| crystal | system | functional | remark | standard Gibbs energy change at 25 °C [kJ/mol] |
|---|---|---|---|---|
| the aqueous conversion of [Mn(NO3)2(H2O)4] (pentagonal bipyramidal, sextet, ligand bound by 3 O) to [Mn(NO3)2(H2O)2] (octahedral, sextet, ligand bound by 4 O) | balanced by liquid water; ligand, in any protonation state: nitrate | ωB97M-V/SMD//B3LYP-D4 with no outer waters | not checked against measurements | 10.2 |